First-principles data

Task: estimate the DFT-r2SCAN result for an additional H atom in a-Ti42C17N41 (in one cell, at the highest saddle of the easiest endless path, with nearby atoms N 1.30, Ti 1.83, Ti 2.10 Å away, without zero-point energy) (remark: not checked against measurements; for H in metallic glasses such barriers are mostly above the measured ones; a learned potential made the glass).
Answer: activation energy for permeation per atom relative to H2 gas 1.13 eV and E_a for diffusion 1.54 eV

Q: What does RPBE on rescaled r2SCAN geometries give for an additional N atom in a-Ti35Si22N43 (mean over cells, without zero-point energy) (remark: not checked against measurements; exchange with the host's own atoms wasn't searched, and may be easier; for H in metallic glasses such barriers are mostly above the measured ones; a learned potential made the glass)?
A: The activation energy for permeation per atom relative to N2 gas is 0.87 eV.

Q: What does PBEsol on rescaled r2SCAN geometries give for an additional F atom in a-Ta75Si25 (mean over cells, without zero-point energy) (remark: not checked against measurements; for H in metallic glasses such barriers are mostly above the measured ones; a learned potential made the glass)?
A: The activation energy for permeation per atom relative to F2 gas is -0.67 eV.

Q: What does PBEsol on rescaled r2SCAN geometries give for an additional C atom in a-Ti42C17N41 (mean over cells, without zero-point energy) (remark: not checked against measurements; an unconverged hop may be higher; the glass itself settled at a saddle, which makes this unsure; one hop may have a higher saddle; exchange with the host's own atoms wasn't searched, and may be easier; for H in metallic glasses such barriers are mostly above the measured ones; a learned potential made the glass)?
A: The activation energy for carbon permeation per atom, relative to diamond is 3.18 eV.

Q: What does PBEsol on rescaled r2SCAN geometries give for an additional O atom in a-W64B20N16 (in one cell, at the highest saddle of the easiest endless path, with nearby atoms W 1.97, W 2.02, W 2.05, W 2.36 Å away, without zero-point energy) (remark: not checked against measurements; for H in metallic glasses such barriers are mostly above the measured ones; a learned potential made the glass)?
A: The activation energy for permeation per atom relative to triplet O2 gas is 0.00 eV and the E_a for diffusion is 2.44 eV.

Task: estimate the PBEsol on rescaled r2SCAN geometries result for an extra Ar atom in amorphous Ru50Ta50 (mean over cells, without zero-point energy) (remark: not checked against measurements; the chain of hops may not join up in DFT; for H in metallic glasses such barriers are mostly above the measured ones; a learned potential made the glass).
Answer: permeation barrier per Ar atom with respect to Ar gas 8.59 eV

Task: estimate the RPBE on rescaled r2SCAN geometries result for an additional F atom in a-Hf41Si11N48 (mean over cells, without zero-point energy) (remark: not checked against measurements; for H in metallic glasses such barriers are mostly above the measured ones; a learned potential made the glass).
Answer: activation energy for permeation per atom relative to F2 gas -2.08 eV

Q: What does PBEsol on rescaled r2SCAN geometries give for an extra O atom in amorphous Ru80P20 (mean over cells, without zero-point energy) (remark: not checked against measurements; for H in metallic glasses such barriers are mostly above the measured ones; a learned potential made the glass)?
A: The activation energy for permeation per atom relative to triplet O2 gas is 0.73 eV.